Simulation summary

1. the reaction cyclo[CH(O)CH2CH2CHCHCH2CH2CH]* → cyclo[CCH(O)CH2CH2CHCHCH2CH2]* + H* on Ir(111): r²SCAN+rVV10//rev-vdW-DF2 (remark: not checked against measurements) surface reaction energy ΔE, each adsorbate in its own cell -0.65 eV
2. bilayer of a-Al2O3 on top of a-InGaZnO4, O vacancy with added 2 H (charge +4; 1.8 Å into the amorphous InGaZnO4 from the interface; nearest its centre are O at 1.1 Å, H at 1.3 Å and Ga at 1.3 Å) in a stack: PBEsol on HSE06 geometries (remark: atoms' shifts narrowly missed their lab check; one small model of the interface; includes a wider rearrangement of the stack; atoms move off their sites; the passivant doesn't stay bonded at the defect; the defect has rebonded away from its first site) defect-induced initial-state O 1s core-level shift for one atom 3.0 Å from the defect center 1.30 eV, defect-induced initial-state In 3d core-level shift for one atom 3.1 Å from the defect center 1.34 eV, defect-induced initial-state Al 2p core-level shift for one atom 3.2 Å from the defect center 1.08 eV, defect-induced initial-state Zn 2p core-level shift for one atom 3.3 Å from the defect center 1.60 eV, defect-induced initial-state Al 2p core-level shift for one atom 3.4 Å from the defect center 0.97 eV, average initial-state O 1s BE shift due to the defect for 2 atoms 3.5 Å from its center 0.85 eV
3. tetragonal (P42/nmc) Hf0.5Zr0.5O2 with La on 6.25% of the cation sites and compensating vacancies on 1.56% of the O sites, clamped to the polar phase's (111) plane at +2% biaxial strain, in its own lowest orientation, one quasi-random Hf15Zr15La2O63 cell: r²SCAN+rVV10 (remark: the tetragonal cell is distorted, and is tetragonal only on average) effective coordination number around La 7.1, average bond length of La 2.419 Å, effective coordination number around Hf 6.4, average bond length of Hf 2.129 Å, effective coordination number around Zr 6.4, average bond length of Zr 2.141 Å
4. H-terminated Si(111) with one H per top-layer Si atom, etch step (*Si)SiCl3 + HF(g) → *SiH + SiCl3F(g) (HF breaking the last Si-Si back bond), 1.15 nm² surface cell: ωB97M-V//r²SCAN+rVV10 (remark: r2SCAN+rVV10 missed its lab check on barriers) ΔE‡ relative to the adsorbed state 2.07 eV, TS energy relative to separated reactants 1.89 eV, reverse activation barrier relative to the adsorbed products 3.02 eV
5. amorphous 2:1:2 indium-gallium-zinc oxide, In atom (neighbours O at 2.04, 2.21, 2.23, 2.30 and 2.35 Å; H at 1.93 Å; nearest metal Ga at 3.00 Å; 1.93 Å from the defect) at an O vacancy holding one H (charge 0; as H on metal; the missing O was bonded to 3 In and 1 Ga; nearest metals Ga at 1.8 Å, In at 2.4 Å, In at 2.5 Å, In at 2.6 Å and Ga at 3.4 Å): r²SCAN (remark: not checked against measurements; a learned potential made the glass; it may ionize in a larger cell; this method's Ga and In couplings were 30 to 70% too small in two measured radicals; the isotropic part lacks core polarization; this form is never the stable one in HSE06) ¹¹⁵In isotropic hyperfine coupling constant 96.0 MHz, smallest-magnitude principal value of the ¹¹⁵In hyperfine tensor 88.0 MHz, ¹¹⁵In HFCC (intermediate-magnitude principal component) 89.0 MHz, principal ¹¹⁵In hyperfine coupling constant of greatest magnitude 112 MHz
6. splitting of adsorbed H2 into 2 adsorbed hydrogen atoms on the ruthenium (0001) surface carrying 5.9 C2H5 species per square nanometer, surface cell area 1.02 nm²: harmonic transition-state theory on r²SCAN+rVV10//rev-vdW-DF2 (remark: the same calculation in rev-vdW-DF2 missed its lab check on clean surfaces' barriers; a stray imaginary mode, so a lower structure may lie near; an adsorbed state may be short-lived; getting through the layer probably has a higher barrier; no saddle, as the path falls straight to the products) log10(kf/s⁻¹) at 200 °C 13.0, log10(kf/s⁻¹) at 300 °C 12.7, log10(kf/s⁻¹) at 400 °C 12.4
7. bare TiN(100), reaction PhPO3H2 → C6H6O3P* + H* (by O-H scission, with the H going to the surface's N; PhPO3H2 = phenylphosphonic acid), 1.16 nm² cell, gas at 10 Pa: transition-state theory on optB88-vdW//r²SCAN+rVV10 (remark: r2SCAN+rVV10 missed its lab check on sticking probabilities; an upper limit; no saddle was found) log₁₀ of the net reaction rate per surface site (s⁻¹) at 150 °C, side reactions ignored 4.3, log₁₀ of the net reaction rate per surface site (s⁻¹) at 250 °C, side reactions ignored 4.3, log₁₀ of the net reaction rate per surface site (s⁻¹) at 350 °C, side reactions ignored 4.2, log₁₀ of the net reaction rate per surface site (s⁻¹) at 450 °C, side reactions ignored 3.9
8. amorphous indium-zinc oxide (1:3 In:Zn), Zn atom (neighbours O at 2.00, 2.05, 2.05 and 2.06 Å; nearest metal Zn at 2.59 Å; 2.32 Å from the defect) at an O vacancy (charge +1; the missing O was bonded to 2 In and 2 Zn; nearest metals Zn at 1.8 Å, Zn at 2.3 Å, In at 2.4 Å, In at 2.6 Å and Zn at 2.8 Å): LAK on r²SCAN geometries (remark: a learned potential made the glass; it may ionize in a larger cell; this form is never the stable one in HSE06) site-projected s spin magnetisation (PAW sphere) 0.021 electrons, p-orbital spin population in the atom's PAW sphere 0.023 electrons, local d spin magnetization in the PAW sphere 0.015 electrons